Relaxed structures from a DFT study of cleavage through a sheet of interstitial B in the (001) plane of MoSi2 (I4/mmm); C11b structure, 2.44 B per nm² or 1 per 4 primitive cells of the plane, neutral cell, cut between atomic planes 1.33 Å apart, with Si outermost on both sides

They can include metastable forms, forms that only their symmetry keeps from distorting, and reference structures, such as a clean host or a free molecule. Many lattices were held, and may come from another functional. Learned potentials proposed many of the starting structures, and made any amorphous part.

A slab (1 B, 12 Mo and 24 Si atoms), relaxed in r2SCAN with the first 12 atoms held:
37
Lattice="6.4041 0 0 0 6.4041 0 0 0 22.9" pbc="T T F"
Si 1.602 1.601 10.159
Si 4.804 1.601 10.159
Si 1.602 4.803 10.159
Si 4.804 4.803 10.159
Mo 0.001 0 11.446
Mo 3.203 0 11.446
Mo 0.001 3.202 11.446
Mo 3.203 3.202 11.446
Si 1.602 1.601 12.734
Si 4.804 1.601 12.734
Si 1.602 4.803 12.734
Si 4.804 4.803 12.734
Si 0 0 6.359
Si 3.204 0 6.359
Si 0.002 3.202 6.364
Si 3.202 3.202 6.364
Mo 1.602 1.6 7.57
Mo 4.804 1.6 7.572
Mo 1.602 4.803 7.57
Mo 4.804 4.803 7.572
Si 0.001 0 8.848
Si 3.203 0 8.848
Si 0.001 3.202 8.851
Si 3.202 3.202 8.851
Si 0.016 3.202 14.045
Si 3.188 3.202 14.045
Si 3.21 0 14.066
Si 6.398 0 14.066
Mo 4.804 1.599 15.332
Mo 4.804 4.804 15.332
Mo 1.602 1.588 15.356
Mo 1.602 4.815 15.356
Si 3.26 3.202 16.515
Si 6.348 3.202 16.515
Si 3.428 0 16.681
Si 6.179 0 16.681
B 1.602 0 17.057

A periodic cell of the crystal with a sheet of the guest (Mo12BSi24), relaxed in r2SCAN with its height free:
{"group": "C2", "cell": {"a": 9.057, "b": 9.057, "c": 11.98, "beta": 100.89}, "sites": [["B", "2b", 0, 0.2501, 0.5], ["Mo", "2a", 0, 0.1252, 0], ["Mo", "2a", 0, 0.6249, 0], ["Mo", "4c", 0.0822, 0.8739, 0.332], ["Mo", "4c", 0.0848, 0.3758, 0.3351], ["Mo", "4c", 0.1663, 0.6259, 0.6681], ["Mo", "4c", 0.1672, 0.124, 0.6648], ["Mo", "4c", 0.2498, 0.3749, 0.9999], ["Si", "4c", 0.0265, 0.8746, 0.1092], ["Si", "4c", 0.0277, 0.3752, 0.1099], ["Si", "4c", 0.0542, 0.1262, 0.2208], ["Si", "4c", 0.0581, 0.622, 0.2217], ["Si", "4c", 0.1085, 0.6268, 0.4416], ["Si", "4c", 0.1271, 0.107, 0.4383], ["Si", "4c", 0.1377, 0.8729, 0.5584], ["Si", "4c", 0.1581, 0.3928, 0.5617], ["Si", "4c", 0.1936, 0.3735, 0.7791], ["Si", "4c", 0.1973, 0.878, 0.7784], ["Si", "4c", 0.2222, 0.6254, 0.8908], ["Si", "4c", 0.2226, 0.1244, 0.89]]}
